DFT results

Task: estimate the r2SCAN result for zinc-blende GaAs.
Answer: calculated band gap 0.91 eV
In experiments on it, the band gap is 1.35 eV (cubic).

Task: estimate the HSE06 result for ordered inverse spinel VMg2O4 (space group P4122).
Answer: calculated band gap 2.90 eV

Task: estimate the HSE06 result for CdS (space group R-3).
Answer: calculated band gap 2.30 eV
When CdS (hexagonal, P63mc) is measured, the band gap is 2.42 eV.

Task: estimate the HSE06 result for Nb2K3O6F (space group I4/mmm).
Answer: calculated band gap 2.98 eV